W2S3Se in P3m1, -0.5% biaxial strain in the (0001) plane by GFN1-xTB (tight binding) → calculated minimum vertical band gap 1.782 eV
Ge2NCl in Pmn21 by rev-vdW-DF2 → lattice parameter a 3.361 angstrom, cell parameter along the b axis 10.04 angstrom, c 4.216 angstrom, density 4.546 g/cm^3, avg. NN distance rNN 2.151 angstrom
NiO, sheet by GGA-PBE → near-Fermi-level density of states (DOS, window half-width ≈ 0.2 eV) 0.674 states/eV per atom, spin polarisation near the Fermi level -38.71 %, highest spin moment of any atom 0.857 μB
Rb2MnS2 in Ibam, constrained to the Rb2MnSe2 lattice by GGA-PBE → magnetic moment per atom 1.00 μ_B/atom
alpha-ZrNI in Pmmn by PBE+D3(BJ) → bulk elastic modulus 40 GPa
Au2Ni3Sn2 in C2/m, +1.5% axial strain in the [001] direction by GGA-PBE → atomic volume 17.5 Å^3/atom
PtCoPd6 in R-3m by GGA-PBEsol → near-Fermi-level density of states (DOS, window half-width ≈ 0.2 eV) 1.387 states/eV per atom, spin polarisation near the Fermi level -29.63 %, highest spin moment of any atom 2.187 μB
Ge2Sn5C5 in Cm by GGA-PBE → near-Fermi-level density of states (DOS, window half-width ≈ 0.4 eV) 0.248 states/eV per atom